Compound & Space group & Case & Method & ω at 50% κ$_{ph}$ accumulation (100 nm grains) [cm-1] & ω at 90% κ$_{ph}$ accumulation (100 nm grains) [cm-1] \\
\hline
Mg$_{3}$Te$_{2}$Se & Cc, monoclinic & at 300 K & r2SCAN+rVV10 & 48 & 91 \\
Hf$_{4}$Ca$_{4}$O$_{11}$ & Pm, monoclinic & at 600 K & r2SCAN meta-GGA & 61 & 352 \\
AuRbO & I4/mmm, tetragonal & at 300 K & r2SCAN meta-GGA & 32 & 75 \\
LuPrO$_{3}$ perovskite & - & at 300 K & r2SCAN meta-GGA & 62 & 310 \\
Pt$_{3}$Ca$_{2}$O$_{8}$ & C2/m, monoclinic & at 600 K & r2SCAN meta-GGA & 84 & 198 \\
SnAlSbO$_{6}$ & P$\bar{3}$1c, trigonal & at 300 K & r2SCAN meta-GGA & 124 & 295 \\
ScBiO$_{4}$ & Cmmm, orthorhombic & at 600 K & r2SCAN meta-GGA & 103 & 287 \\
CoTeO$_{4}$ & P2$_{1}$/c, monoclinic & at 300 K & r2SCAN+U & 112 & 229 \\